Within r²SCAN, Ce4Ge5Si2 (P2/m) (remark: the magnetic order is undecided) is found to have a net magnetization of 0.00 μB/atom. Within r²SCAN, In3O4 (Fd-3m) is found to have a mass per unit volume of 6.82 g/cm^3, an E_compound − E_competing phases of 116 meV atom⁻¹, a cohesion energy of 4.28 eV/atom and a N(EF) of 0.19 per eV per atom. Experiment gives Ba2SnO4 (I4/mmm) a density of 6.4 g/cm³ (nanostructure, experimental, nanocrystalline powder, hydrostatic in toluene). Within r²SCAN, Ruddlesden-Popper dibarium stannate is found to have a mass per unit volume of 6.60 g/cm^3, an E_compound − E_competing phases of -30 meV atom⁻¹ and a cohesion energy of 5.28 eV/atom. Within r²SCAN, the (20-21) surface of Ti2GeN (P63/mmc) is found to have a surface energy γ of 1.63 J/m². Within HSE, Ba3Mg3(TeO6)(PO4)2 (P321) is found to have a calculated Eg^dir of 5.55 eV, a calculated SOC-corrected band gap of 5.55 eV, a mass per unit volume of 4.47 g/cm^3 and an E_compound − E_competing phases of 1 meV atom⁻¹. The (010) surface of Sr2CeO4 (Pbam) was studied in r2SCAN+rVV10, where its surface energy γ equals 1.13 J/m². Within r2SCAN+rVV10, hexaindium heptasulfide (P21/m) is found to have a BTE-calculated LTC along the a axis at 300 K using r2SCAN of 0.70 W/(m K), a BTE-calculated b-direction phonon thermal conductivity κph at 300 K in r2SCAN of 1.28 W/(m K), a c-axis lattice thermal conductivity at 300 K from the Boltzmann transport equation with r2SCAN of 0.55 W/(m K), a phonon MFP at 50% of cumulative κL at 300 K from the Boltzmann transport equation with r2SCAN of 5.1 nm, a lattice contribution to the thermal conductivity at 300 K (directional average, single isotope per element, r2SCAN + BTE) of 0.85 W/(m K) and a τ_4ph⁻¹/τ_tot⁻¹ for heat-carrying modes (r2SCAN-BTE, T = 300 K) of 13.7 %. Nb2Cu2O7 (P-1) was studied in r2SCAN+U, where its V/N equals 13.1 Å³/atom. Within r²SCAN, ScGe (Cmcm) is found to have a mass per unit volume of 5.12 g/cm^3, an E_compound − E_competing phases of -41 meV atom⁻¹, a cohesion energy of 4.85 eV/atom and a N(EF) of 0.47 per eV per atom. Zn4O3S (I-42m) was studied in r2SCAN with the gap of HSE06, with independent particles, where its highest principal refractive index n_max (1310 nm) equals 2.14. InNaTe2 (Ibam) was studied in HSE, where its calculated Eg equals 1.58 eV. ordered In0.5Ga1.5O3 (R3) was studied in r²SCAN, where its V/N equals 10.3 Å³/atom.